formula  space group  case  functional  surface energy γ [J/m²]
Ru₂Sc₂La₂KAs₂O₅  I4/mmm  (001) face  r²SCAN  1.28